DFT results

Within PBEsol, S2ScTl in P6_3/mmc (+1% (0001) biaxial strain) is found to have a static relative permittivity of 27.9. MnO8Pt3 in C2/m (+1.5% (001) biaxial strain) was studied in PBE, where its maximum spin magnetic moment on a single atom equals 2.738 Bohr magnetons, its energy relative to the unstrained structure equals 3.781 meV atom⁻¹, its mean in-plane stress (negative in compression) equals 3.765 GPa, its density of states within about 0.4 eV of the Fermi energy equals 0.277 states/eV per atom and its DOS spin polarization near EF equals 20.06 %. SbNb2AsO10 in Pm (+1.2% biaxial strain in the (001) plane) was studied in r²SCAN, where its atomic volume equals 13.2 Å^3/atom. Within PBEsol, AsFe2Li2P in P4mm (magnetic ordering: ferromagnetic) is found to have a density of states within about 0.4 eV of the Fermi energy of 0.558 states/eV per atom, a maximum spin magnetic moment on a single atom of 0.002 Bohr magnetons and a DOS spin polarization near EF of -12.74 %. Within r²SCAN, HfHg6Mg in P-6m2 (under uniaxial strain of -2.25% in the [0001] direction) is found to have an atomic volume of 21.4 Å^3/atom. CuPt-ordered AsGa2P (under uniaxial strain of +1% in the [11-20] direction) was studied in GFN1-xTB (tight binding), where its energy relative to the unstrained structure equals 0.642 meV atom⁻¹ and its uniaxial stress (tension positive) equals 0.882 GPa. A nanosheet of Bi2GeTe4 was studied in PBE, where its ionization potential equals 5.22 eV. Pt3SSe9Ti2 in P3m1 was studied in LAK (remark: doubtful), where its density of states within about 0.4 eV of the Fermi energy equals 0.241 states/eV per atom. KLiMn3O6 in C2 (at 8 GPa) was studied in PBEsol, where its atomic volume equals 10.6 Å^3/atom. CaFeF4 in I4/mcm (+1.2% biaxial strain in the (001) plane) was studied in MACE-MPA-0 (machine-learned potential), where its atomic volume equals 13.5 Å^3/atom. Bi4MgO12Zn in Pm (+0.8% (001) biaxial strain) was studied in r²SCAN+D3(BJ), where its calculated direct band gap equals 0.380 eV. As2CaMg2 in P-3m1 was studied in GW (G₀W₀@PBE), where its calculated band gap equals 2.04 eV.